{"compound": "non-crystalline SiO₂ with free OH at an areal density of 1.4 nm⁻²", "system": "etch step (*O)2SiF2 + HF(g) + HF(g) → (*O)SiF3 + *OH + HF(g) (HF breaking the Si-O back bond, with a second HF as the proton's relay; once the site has reacted with 1 HF), Si site with initial bond lengths Si-F 1.58, 1.58 Å and Si-O 1.59, 1.61 Å, breaking the 1.59 Å bond, 1.45 nm² cell", "method": "transition-state theory on rev-vdW-DF2//r²SCAN+rVV10", "remark": "r2SCAN+rVV10 missed its lab check on barriers; one patch of a glass that a learned potential made; one site of one small amorphous model; other bonds change too; the surface is metastable, as it has a lower form", "log10 k (k in s⁻¹, reaction from the adsorbed state, 25 °C)": -6.4, "log10 k (k in s⁻¹, reaction from the adsorbed state, 250 °C)": 1.0, "log10 k (k in s⁻¹, reaction from the adsorbed state, 600 °C)": 4.9}
{"compound": "clean Ge(001)-2x1", "system": "reaction GeH3C4H9(g) → GeH2C4H9* + H* (dissociative adsorption) at neighbouring atoms of two dimers in one row (bare Ge and bare Ge), in-plane supercell area 2.56 nm²", "method": "transition-state theory on HSE06-D3(BJ)//r²SCAN+rVV10", "remark": "r2SCAN+rVV10 missed its lab check on barriers; a state with two lone dangling bonds may have a lower, spin-polarized form", "log10 of the surface reaction rate constant in s⁻¹, starting from the adsorbed state, at 300 °C": 6.7, "log10 of the surface reaction rate constant in s⁻¹, starting from the adsorbed state, at 400 °C": 7.5, "log10 of the surface reaction rate constant in s⁻¹, starting from the adsorbed state, at 500 °C": 8.1}
{"compound": "hydrogen-passivated Si(100)-2×1 surface with one H bonded to each dimer Si atom", "system": "reaction Si-H* + Ti(C5Me5)(OMe)3 → Si-Ti(C5Me5)(OMe)2* + MeOH (ligand exchange on a hydrogen-ended surface), A_cell = 1.18 nm²", "method": "transition-state theory on HSE06-D3(BJ)//r²SCAN+rVV10 with a ωB97M-V cluster correction", "remark": "not checked against measurements; the products lie above the transition state; the saddle may be that of another motion", "base-10 logarithm of the forward reaction rate constant (s⁻¹) from the adsorbed complex at 100 °C": -5.7, "base-10 logarithm of the forward reaction rate constant (s⁻¹) from the adsorbed complex at 200 °C": -1.8, "base-10 logarithm of the forward reaction rate constant (s⁻¹) from the adsorbed complex at 300 °C": 0.7, "base-10 logarithm of the forward reaction rate constant (s⁻¹) from the adsorbed complex at 400 °C": 2.5}
{"compound": "β-Si3N4(0001) with 6.0 Cl and 6.0 NH per nm²", "system": "etch step (*N)2(*NH)SiCl + HF(g) + HF(g) → (*N)2SiClF + *NH2 + HF(g) (HF breaking the Si-N back bond (to *NH), with a second HF as the proton's relay), 1.50 nm² cell", "method": "transition-state theory on HSE06-D3(BJ)//r²SCAN+rVV10 with a ωB97M-V cluster correction", "remark": "r2SCAN+rVV10 missed its lab check on barriers; a higher saddle may lie on the way; the path runs on past a lower adduct; the products lie above the transition state; this method's largest rise lies between other states", "log10 k (k in s⁻¹, reaction from the adsorbed state, 25 °C)": -17.5, "log10 k (k in s⁻¹, reaction from the adsorbed state, 250 °C)": -5.0, "log10 k (k in s⁻¹, reaction from the adsorbed state, 600 °C)": 1.7}
{"compound": "hydroxylated α-Al2O3(0001), with 15.3 bridging OH per nm²", "system": "reaction O-H* + O-Sn(OH)3* → (O)2Sn(OH)2* + H2O (condensation; following O-H* + SnCl4 → O-SnCl3* + HCl and then O-SnCl3* + H2O → O-SnCl2(OH)* + HCl and then O-SnCl2(OH)* + H2O → O-SnCl(OH)2* + HCl and then O-SnCl(OH)2* + H2O → O-Sn(OH)3* + HCl; the grafted Sn is bonded to one O and two OH of the surface), 1.37 nm² cell", "method": "transition-state theory on rev-vdW-DF2//r²SCAN+rVV10", "remark": "not checked against measurements; a higher saddle may lie on the way; the products lie above the transition state", "decadic logarithm of the unimolecular rate constant in s⁻¹ for barrier crossing at 100 °C": 6.1, "decadic logarithm of the unimolecular rate constant in s⁻¹ for barrier crossing at 200 °C": 7.4, "decadic logarithm of the unimolecular rate constant in s⁻¹ for barrier crossing at 300 °C": 8.2, "decadic logarithm of the unimolecular rate constant in s⁻¹ for barrier crossing at 400 °C": 8.8}
{"compound": "Si0.5Ge0.5(100)-(2×1), with one Cl on each dimer atom", "system": "etch step (*Ge)SiCl3 + Cl(g) → *Ge• + SiCl4(g) (Cl• breaking the last Si-Ge back bond, from the Si side; once the site has reacted with 2 Cl2), at a site where one Si atom starts bonded to Cl at 2.07, Cl at 2.07, Cl at 2.09, Cl at 2.68, Ge at 2.55 Å, 1.22 nm² cell", "method": "transition-state theory on HSE06-D3(BJ)//r²SCAN+rVV10", "remark": "this method missed its lab check on barriers; includes the strain of a crowded layer; one random arrangement of the alloy; semilocal DFT tends to lower or remove radicals' barriers", "log10 of the surface reaction rate constant in s⁻¹ at 25 °C, from the adsorbed state": 3.1, "log10 of the surface reaction rate constant in s⁻¹ at 250 °C, from the adsorbed state": 7.1, "log10 of the surface reaction rate constant in s⁻¹ at 600 °C, from the adsorbed state": 9.3}
{"compound": "AlN (101̄0) surface, otherwise clean", "system": "reaction H* + H* → H2(g) (recombinative desorption) at two top atoms that face each other across a trough (Al-H and N-H), in-plane supercell area 1.23 nm²", "method": "transition-state theory on ωB97M-V//r²SCAN+rVV10", "remark": "r2SCAN+rVV10 missed its lab check on barriers; the products lie above the transition state", "common logarithm of the reaction rate constant over the barrier (s⁻¹) at T = 1100 °C": 8.5, "common logarithm of the reaction rate constant over the barrier (s⁻¹) at T = 1350 °C": 9.2, "common logarithm of the reaction rate constant over the barrier (s⁻¹) at T = 1600 °C": 9.7}
{"compound": "bare Ti(0001)", "system": "reaction CoCp(CO)2 → Co(C5H5)(CO)* + CO* (dissociative adsorption), 1.19 nm² cell", "method": "transition-state theory on rev-vdW-DF2//r²SCAN+rVV10", "remark": "r2SCAN+rVV10 missed its lab check on barriers; its electronic state is in doubt; may bind too weakly, as it quenches the slab's magnetism in r2SCAN+rVV10; r2SCAN+rVV10's magnetism here may be an artefact", "log10 of the surface reaction rate constant in s⁻¹, starting from the adsorbed state, at 100 °C": 3.6, "log10 of the surface reaction rate constant in s⁻¹, starting from the adsorbed state, at 200 °C": 5.6, "log10 of the surface reaction rate constant in s⁻¹, starting from the adsorbed state, at 300 °C": 6.9, "log10 of the surface reaction rate constant in s⁻¹, starting from the adsorbed state, at 400 °C": 7.8}
{"compound": "bare Ta(110)", "system": "reaction SiCl4 → SiCl3* + Cl* (dissociative adsorption), 1.23 nm² cell", "method": "transition-state theory on rev-vdW-DF2//r²SCAN+rVV10", "remark": "r2SCAN+rVV10 missed its lab check on barriers", "log10 of the surface reaction rate constant in s⁻¹, starting from the adsorbed state, at 400 °C": 11.9}
{"compound": "anatase TiO₂(101) without adsorbates", "system": "reaction H2O → OH* + H* (dissociative adsorption), A_cell = 1.16 nm²", "method": "transition-state theory on RPBE//r²SCAN+rVV10", "remark": "r2SCAN+rVV10 missed its lab check on barriers", "base-10 logarithm of the forward reaction rate constant (s⁻¹) from the adsorbed complex at 400 °C": 8.4}
{"compound": "hydroxylated wurtzite ZnO(10-10), with 3.0 terminal OH, 3.0 bridging OH and 3.0 H2O per nm²", "system": "reaction O-H* + AlMe3 → O-AlMe2* + CH4 (first ligand exchange), 1.34 nm² cell", "method": "transition-state theory on HSE06-D3(BJ)//r²SCAN+rVV10", "remark": "r2SCAN+rVV10 missed its lab check on barriers", "log10 of the surface reaction rate constant in s⁻¹, starting from the adsorbed state, at 100 °C": 6.3, "log10 of the surface reaction rate constant in s⁻¹, starting from the adsorbed state, at 200 °C": 7.8, "log10 of the surface reaction rate constant in s⁻¹, starting from the adsorbed state, at 300 °C": 8.8, "log10 of the surface reaction rate constant in s⁻¹, starting from the adsorbed state, at 400 °C": 9.4}